First-principles data

Compound, Case, Functional, Remark, QCC C_Q for In-115 [MHz]
non-crystalline In-Ga oxide of metal composition In:Ga = 2:1, "In atom (bonded to 5 O; 3.89 Å from the defect) at an O vacancy holding one H (charge +1; as H on metal; the missing O was bonded to 1 In and 2 Ga; nearest metals In at 1.6 Å, Ga at 1.9 Å, Ga at 3.2 Å, In at 3.2 Å and Ga at 3.3 Å)", HSE06 on r²SCAN geometries, "such values missed their lab check, which had only other elements; a learned potential made the glass; includes a lasting rearrangement of the glass", 143